Computed values

[DFT (PBEsol)] m-hafnium(IV) oxide, (010) surface plane, thickness t = 5.2 Å: electron affinity = 1.85 eV [expt.: HfO2 (phase not stated): electron affinity = 2.5 eV]